DFT results

Compound; Case; Method; Remark; Result
non-crystalline In-Zn oxide of metal composition In:Zn = 1:5; "Zn atom (bonded to 4 O; 3.96 Å from the defect) at an O vacancy (charge +2; the missing O was bonded to 3 In and 1 Zn; nearest metals In at 2.3 Å, In at 2.4 Å, In at 2.7 Å, Zn at 2.8 Å and Zn at 3.2 Å)"; DFT (r2SCAN); "such values missed their lab check; a learned potential made the glass"; "⁶⁷Zn NQCC (C_Q) 42.0 MHz; electric field gradient asymmetry parameter 0.65"
amorphous In-Ga-Zn-O (In:Ga:Zn = 1:3:6); "Zn atom (bonded to 4 O; 3.50 Å from the defect) at an O vacancy (charge 0; the missing O was bonded to 1 Ga and 3 Zn; nearest metals Zn at 1.4 Å, Ga at 1.6 Å, Zn at 2.4 Å, Zn at 2.6 Å and Zn at 3.3 Å)"; DFT (r2SCAN); "such values missed their lab check; a learned potential made the glass; includes a lasting rearrangement of the glass"; "⁶⁷Zn NQCC (C_Q) 17.4 MHz; electric field gradient asymmetry parameter 0.51"
non-crystalline Ga-Zn oxide of metal composition Ga:Zn = 1:5; "Zn atom (bonded to 5 O; 3.45 Å from the defect) at an O vacancy holding one H (charge +1; as H on metal; the missing O was bonded to 1 Ga and 3 Zn; nearest metals Ga at 1.7 Å, Zn at 2.0 Å, Zn at 2.3 Å, Zn at 2.4 Å and Zn at 3.4 Å)"; HSE06 on r2SCAN geometries; "such values missed their lab check; a learned potential made the glass"; ⁶⁷Zn NQCC (C_Q) -11.6 MHz
amorphous In-Ga-Zn-O (In:Ga:Zn = 2:1:3); "Zn atom (bonded to 4 O; 2.73 Å from the defect) at an O vacancy (charge +2; the missing O was bonded to 2 Ga and 1 Zn; nearest metals Ga at 1.4 Å, Zn at 2.2 Å, Ga at 2.5 Å, Zn at 2.7 Å and Zn at 2.8 Å)"; LAK on r2SCAN geometries; "such values missed their lab check; a learned potential made the glass; includes a lasting rearrangement of the glass"; ⁶⁷Zn NQCC (C_Q) -15.6 MHz